Calculated properties

ecandrewsite (ZnTiO3), Bi_Zn, 1 in every 8 substituted
functional: DFT (PBEsol)
total magnetization of the cell: 1 μ_B
maximum local spin moment: 0.158 μ_B

Cd5Zn2STe6 (P1), Bi substituting for Te (site 6 of 6), 1 in 12
functional: r2SCAN meta-GGA
unit-cell parameter a: 4.432 Å
unit cell dimension b: 7.737 Å
cell length c: 13.63 Å
average distance from the impurity site to the 4 nearest atoms: 2.779 Å
atomic volume change ΔΩ/Ω_0: 0.476 %

(110)-oriented Sc5As4Se surface (No. 87), 6.0-Å-thick slab
functional: r2SCAN+D3(BJ)-ATM
density of states within about 0.2 eV of the Fermi energy: 0.386 states/eV per atom

MoSeTe (No. 58), 2D slab, 2-layer slab
functional: r2SCAN+D3(BJ)
cleavage energy: 0.46 J/m²

(11-20)-oriented Ag2PdSn surface (No. 187), 4.5-Å-thick slab
functional: r2SCAN meta-GGA
remark: doubtful
density of states within about 0.2 eV of the Fermi energy: 0.514 states/eV per atom

cinnabar HgTe, Co_Hg, 1 in every 12 substituted
functional: B1WC
total magnetization of the cell: 3 μ_B
maximum local spin moment: 2.412 μ_B

(101)-oriented Ta4MnSi surface (No. 124), 3.9-Å-thick slab
functional: DFT (PBEsol)
electron work function: 4.35 eV

BaGaGe (P63/mmc), Ca substituting for Ba (site 2 of 2), 1 in 12
functional: r2SCAN meta-GGA
substitution energy E_sub: 0.40 eV

Cu2InO4 (I41/a)
functional: r2SCAN+rVV10
density of states within about 0.4 eV of the Fermi energy: 0.267 states/eV per atom
DOS spin polarization near E_F: 84.67 %
maximum local spin moment: 0.332 μ_B

ZrAuIn (P63mc), (11-20) surface, 9.1 Å film
functional: DFT (PBEsol)
calculated E_gap: 0.00 eV

Ta2AlRh5 (Fmm2), close pair
functional: MS-B86bl
remark: doubtful: it includes the strain energy of another functional's geometry
defect–defect interaction energy (negative if attractive): 0.681 eV

Pb3S2Se (C2/c), (010) surface, 19.0 Å film
functional: DFT-LDA
remark: doubtful: it includes the strain energy of another functional's geometry
surface energy σ: 0.63 J/m²